First-principles data

PBEsol (partly with r2SCAN force constants) + T-matrix and Boltzmann transport gives a substitutional Ag dopant in Si (charge +1, defect conc. 1E20 cm-3, w/o free-carrier scattering) (remark: the same calculation in r2SCAN missed its lab check on dopants that give free carriers; rough, as its electronic state depends on the k-points; the force constants are rough; sensitive to a small gap between the defect's levels) an average inverse relaxation time for phonon-defect scattering at 1 THz of 6.4 ns⁻¹, an average inverse relaxation time for phonon-defect scattering at 1.5 THz of 270 ns⁻¹, an average inverse relaxation time for phonon-defect scattering at 2 THz of 240 ns⁻¹, an average inverse relaxation time for phonon-defect scattering at 3 THz of 200 ns⁻¹, an average inverse relaxation time for phonon-defect scattering at 4 THz of 140 ns⁻¹ and an average inverse relaxation time for phonon-defect scattering at 6 THz of 120 ns⁻¹.
DFT-r2SCAN predicts that a Zn atom (neighbours O at 1.93, 1.95 and 1.98 Å; H at 1.70 Å; nearest metal Ga at 3.07 Å; 1.7 Å from the defect) at an O vacancy holding two H (charge 0; as two H on metals; the missing O was bonded to 2 In and 1 Zn; nearest metals In at 2.0 Å, Zn at 2.1 Å, In at 2.1 Å, Zn at 3.6 Å and Zn at 3.6 Å) in a-InGaZnO4 at a low density of 5.53 g/cm³ (remark: not checked against measurements; a learned potential made the glass; with the core hole its sign may differ) has a Zn 1s binding energy shift in the initial-state approximation, relative to the Zn mean in the pristine film of 0.38 eV and a change in the atom's initial-state Zn 1s binding energy on introducing the defect of 0.70 eV.
ωB97M-V//ωB97X-D3(BJ) predicts that the gas-phase dissociative electron attachment e⁻ + 1-C4H8 → CH3CH2CHCH⁻ + H (parent molecule: 1-butene) (remark: not checked against measurements) has a thermochemical threshold at 0 K of 3.95 eV.
r2SCAN+rVV10 gives the reaction C4H10O3P* + H2 → BuPO3H2 + H* at a full inhibitor layer of butylphosphonic acid (bound by BuPO3H2 + OH* → PC4H10O3* + H2O; 3.3 per nm²) on OH-terminated amorphous HfO2 (6.7 OH nm⁻²) (in-plane cell area 1.19 nm²) (remark: one patch of a glass that a learned potential made) a lower bound for the imaginary normal-mode frequency of the first-order saddle point of 98 cm^-1 and a ZPE correction to the transition-state energy, relative to the separated reactants of 0.17 eV.